Calculated properties

| compound | space group | functional | result |
|---|---|---|---|
| AgSnAsSe3 | P2_1/m, monoclinic | r2SCAN+rVV10 | volume 24.1 Å³ per atom |
| Ca2Pd6GeB | R-3m, rhombohedral | r²SCAN | interband imaginary permittivity ε″ at 3 eV 8.2; interband imaginary permittivity ε″ at 5 eV 4.8 |
| Zr6GaSn2 | P-62m, hexagonal | r²SCAN | E_f -0.57 eV per atom |
| LiCdPO4 | Pna2_1, orthorhombic | r²SCAN | ΔE_hull 0.0 meV/atom; cohesion energy 4.74 eV per atom; density 4.39 g/cm^3 |